Computed values

compound & space group & theory & remark & result \\
\hline
VGe3S8 & Immm & PBEsol & not the ground state; doubtful & DOS within ~0.4 eV of EF 0.371 states/eV per atom; maximum phonon frequency at Γ (simulation cell) 398.7 cm⁻¹ \\
Lu6SeS12 & R-3 & r²SCAN & doubtful & DOS within ~0.4 eV of EF 0.123 states/eV per atom \\
Ti8CO & Fm-3m & SCAN & - & DOS within ~0.4 eV of EF 0.990 states/eV per atom; ΔE_mix vs. Pm-3m Ti4O and Pm-3m Ti4C -24.87 meV/atom \\
MgHfNiPd & Cmm2 & r²SCAN+rVV10 & - & DOS within ~0.4 eV of EF 0.548 states/eV per atom; ΔE_mix vs. P4/mmm MgHfPd2 and P4/mmm MgHfNi2 11.88 meV/atom \\
Mg4Pt3AuAlGa & P1 & r²SCAN+SOC & - & DOS within ~0.4 eV of EF 0.300 states/eV per atom; ΔE_mix vs. C2 Mg4Pt3AuGa2 and C2 Mg4Pt3AuAl2 -0.823 meV/atom \\
Ti5HfN6 & P-3m1 & LDA & - & DOS within ~0.4 eV of EF 0.399 states/eV per atom \\
Ca2Rh3Co2B4 & Fmmm & BEEF-vdW & - & DOS within ~0.4 eV of EF 0.371 states/eV per atom \\
NiS & Fm-3m & r²SCAN & - & DOS within ~0.4 eV of EF 0.651 states/eV per atom; maximum phonon frequency at Γ (simulation cell) 298.0 cm⁻¹ \\